Formula	Space group	Theory	Bulk modulus [GPa]
Rh6Mg2N	Fm-3m, no. 225	r2SCAN	210